DFT results

[TASK] S3 Se1 Si2 (P1), chemically ordered, P1: theoretical energy gap = 3.9 eV